Calculated properties

boron atom adsorbed on the (110) surface of rhodium, B areal density 1.6 nm⁻², minimum-energy site by rev-vdW-DF2 (remark: this method missed its lab check on pure metals) → reaction energy ΔE of BH3(g) → B(ads) + 3/2 H2(g) (ΔE < 0 exothermic) -1.82 eV
atomic P on the Sc-terminated ScSi(010) surface, axes c < a < b, 1.7 P atoms/nm², most stable site by RPBE on rescaled rev-vdW-DF2 geometries (remark: the same calculation in rev-vdW-DF2 missed its lab check on pure metals) → reaction energy ΔE of PH3(g) → P(ads) + 3/2 H2(g) (ΔE < 0 exothermic) -1.58 eV
clean In-adatom InN(0001)-(2×2) surface, reaction GaH(g) → GaH* (adsorption of a growth species), 1.30 nm² supercell by r²SCAN+rVV10 (remark: not checked against measurements) → energy of adsorption (negative when energetically favourable) -2.80 eV
atomic S on the Si-terminated C49-TiSi2(021) surface, axes a < c < b, 1.2 S atoms/nm², most stable site by r²SCAN+rVV10 on rescaled rev-vdW-DF2 geometries (remark: the same calculation in rev-vdW-DF2 missed its lab check on pure metals; the real surface would probably be partly covered by its own adatoms) → energy of adsorption per S atom from H2S gas with release of H2 gas (negative for an exothermic process) -1.93 eV
atomic B on the ferromagnetically ordered Ni(111) surface, B areal density 2.1 nm⁻², minimum-energy site by RPBE on rescaled rev-vdW-DF2 geometries (remark: the same calculation in rev-vdW-DF2 missed its lab check on pure metals) → reaction energy ΔE of BH3(g) → B(ads) + 3/2 H2(g) (ΔE < 0 exothermic) -0.26 eV
InAs(110) surface without adsorbates, reaction Sb2(g) → Sb2* (adsorption of a growth species), 1.57 nm² supercell by RPBE//r²SCAN+rVV10 (remark: not checked against measurements) → energy of adsorption (negative when energetically favourable) -0.88 eV
atomic Cl on the Ni-terminated δ-Ni2Si(100) surface, cell convention b < a < c, Cl, 1.9 nm⁻², minimum-energy site by BEEF-vdW on rescaled rev-vdW-DF2 geometries (remark: the same calculation in rev-vdW-DF2 missed its lab check on pure metals; the clean slab may be magnetic) → adsorption energy of Cl from gaseous HCl with release of ½ H2(g), negative for exothermic adsorption -1.11 eV
atomic Cl on the Si-terminated Mo3Si(110) surface, 1.5 Cl atoms/nm², most stable site by RPBE on rescaled rev-vdW-DF2 geometries (remark: the same calculation in rev-vdW-DF2 missed its lab check on pure metals) → adsorption energy of Cl from gaseous HCl with release of ½ H2(g), negative for exothermic adsorption -0.61 eV
single O2 molecule on freestanding graphene with a pore formed by removing one six-carbon ring and capping each of the 6 edge atoms with one H by HSE06-D3(BJ) on r²SCAN+rVV10 geometries (remark: r2SCAN+rVV10 missed its lab check on the few such cases measured; the gas may also react with the sheet) → E_ads (physisorption, negative = bound) -0.092 eV
one Kr atom on free-standing monolayer h-BN with a 13-atom hole (the three rings about one B) whose 9 rim atoms each carry one H by r²SCAN+rVV10 (remark: r2SCAN+rVV10 missed its lab check on the few such cases measured) → E_ads (physisorption, negative = bound) -0.176 eV
sulfur atom adsorbed on the (111) surface of molybdenum, S areal density 1.9 nm⁻², minimum-energy site by r²SCAN+rVV10 on rescaled rev-vdW-DF2 geometries (remark: the same calculation in rev-vdW-DF2 missed its lab check on pure metals) → energy of adsorption per S atom from H2S gas with release of H2 gas (negative for an exothermic process) -2.88 eV
silicon atom adsorbed on the (100) surface of copper, Si areal density 1.7 nm⁻², minimum-energy site by r²SCAN+rVV10 on rescaled rev-vdW-DF2 geometries (remark: the same calculation in rev-vdW-DF2 missed its lab check on pure metals) → adsorption energy of Si referenced to solid Si, negative if exothermic -0.05 eV
one N2 molecule on free-standing monolayer 1H-MoS2 with a vacancy of one Mo and all its six S neighbours by rev-vdW-DF2 on r²SCAN+rVV10 geometries (remark: r2SCAN+rVV10 missed its lab check on the few such cases measured; the molecule can also react with the sheet) → E_ads (physisorption, negative = bound) -0.122 eV
single He atom on free-standing 1H-MoSe2 (monolayer), O_Se substitutional defect on the upper face by RPBE-D3(0) on r²SCAN+rVV10 geometries (remark: r2SCAN+rVV10 missed its lab check on the few such cases measured) → physisorption adsorption energy at the upper-surface minimum, negative if favorable -0.037 eV
one H2 molecule on free-standing monolayer h-BN with a 16-atom hole (four rings, fused as in pyrene) whose 10 rim atoms each carry one H, the relaxed defect's two sides differ, and one is called the upper by rev-vdW-DF2 on r²SCAN+rVV10 geometries (remark: r2SCAN+rVV10 missed its lab check on the few such cases measured) → physisorption adsorption energy at the upper-surface minimum, negative if favorable -0.072 eV
clean AlAs(110), reaction P2(g) → P2* (adsorption of a growth species), 1.36 nm² cell by HSE06-D3(BJ)//r²SCAN+rVV10 (remark: not checked against measurements) → binding energy of the adsorbate (negative if bound) -1.38 eV